Calculated properties

Task: estimate the HSE06 result for the cesium iridium rhodium bromide Cs4IrRhBr10 [I4/mmm, No. 139].
Answer: maximum spin magnetic moment on a single atom 0.003 μB

Task: estimate the HSE06 result for Pb_Y in fergusonite NbYO4 [C2/c, No. 15] (1 in every 4 substituted) (remark: doubtful: it includes the strain energy of another functional's geometry).
Answer: substitution energy 8.9 eV

Q: What does PBEsol give for Se_N (site 2 of 3) in ZnSrC2N4 [P2_1/m, No. 11] (1 in every 16 substituted)?
A: The net magnetic moment of the simulation cell (spin only) is 1 μB and the maximum spin magnetic moment on a single atom is 0.175 μB.

Task: estimate the r2SCAN result for V_Ir^0 in Ir-Zn-Ga compound IrZnGa4 [I4/mcm, No. 140] (cell size N_atoms = 24).
Answer: electronic density of states near the Fermi level (within about 0.4 eV) 0.375 states/eV per atom